Simulation summary

PBEsol run on Al₂In₃GaSe₆, two-dimensional (2D) nanosheet finished: mixing energy relative to isostructural In₅GaSe₆ and Al₅GaSe₆ sheets = -6.793 meV/atom